Computed values

compound; system; method; net p spin on the atom (in its PAW sphere) [electrons]
monoclinic HfO2; Fe substitutional on Hf (Fe_Hf), charge -1, spin 5/2, about C1 symmetry, nucleus: O with 1 Fe at 1.96 Å and 2 Hf at 2.02 to 2.11 Å, 1.96 Å from the atom with the most spin; hybrid DFT (HSE06); 0.114